Calculated properties

DFT (PBEsol) run on L12 CoPd3 (remark: doubtful) finished: density of states within about 0.2 eV of the Fermi level = 1.569 states/eV per atom, mean Fermi velocity = 2.326 10⁵ m/s
DFT (PBEsol) run on AgBiOTe [P4/nmm], [100], [001] shear strain component = +1.12% finished: mean distance to the nearest neighbour = 2.607 Å, shortest distance from O to its first shell of neighbours = 2.360 Å, longest distance from O to its first shell of neighbours = 2.368 Å
HSE06@PBE run on Cs2HfF6 (caesium hexafluorohafnate) [P-3m1] finished: calculated smallest direct gap = 10.04 eV
DFT (PBEsol) run on F2HfN2Zr [P-4m2], uniaxial strain ε = +3% along [110] finished: lowest optical phonon at the zone centre (negative if imaginary) = 87.78 cm⁻¹, mean electronic relative permittivity = 6.490
WC run on ZnGeN2 (zinc germanium dinitride) [R-3m] finished: hole mass (harmonic mean over directions) = 0.635 m_e
DFT (PBEsol) run on Ba2O6TeZn [Fm-3m] (remark: doubtful) finished: hole mass (harmonic mean over directions) = 1.109 m_e
MACE-MPA-0 (machine-learned potential) run on ordered Ga0.75In0.25Sb [R3m] finished: bulk modulus = 46 GPa
DFT (PBEsol) run on Pd2S2SeTe [Pc], uniaxial strain ε = +3.6% along [001] (remark: doubtful: it relaxed to a cell whose proportions differ from the given one's by over 8%) finished: energy relative to the unstrained cell = 0.768 meV/atom, uniaxial stress, positive in tension = 0.410 GPa